When Ti₅Cr₂N₇ (space group #12) (C2/m order with 48% unlike pairs) is calculated with SevenNet-0 (machine-learned potential), the energy relative to the C2/m order with 38% unlike pairs is -2.228 meV/atom.